Li6Mg5Ni14Cu4Bi16 in R-3m by r2SCAN+rVV10 → ΔH_f -0.1 eV atom⁻¹
ReW₄Si₁₀ in No. 71 by r²SCAN → ΔH_f -0.3 eV atom⁻¹
Ga4Al2O9 in C2/m by HSE → ΔH_f -2.4 eV atom⁻¹
AlW₃Hf₂ in No. 215 by r²SCAN → ΔH_f -0.2 eV atom⁻¹
Mn₃N in No. 129 by r²SCAN → ΔH_f -0.4 eV atom⁻¹ [measured: Mn3N (phase not stated): formation enthalpy = -31.2 kcal/mol (298 K)]
CdBiSbO₆ in No. 149 by HSE → ΔH_f -1.1 eV atom⁻¹
TiNb6Se13 in Pm by r2SCAN+rVV10 → ΔH_f -1.0 eV atom⁻¹
Sn₂SrSe₅ in No. 55 by r2SCAN+rVV10 → ΔH_f -0.9 eV atom⁻¹
TaTi₅CuO₁₃ in No. 8 by HSE → ΔH_f -2.9 eV atom⁻¹
Sc3TlB5 in R-3m by r²SCAN → ΔH_f -0.7 eV atom⁻¹
TiNiPd2 in Cmcm by r²SCAN → ΔH_f -0.6 eV atom⁻¹
HfTe8 in R-3 by r2SCAN+rVV10 → ΔH_f -0.3 eV atom⁻¹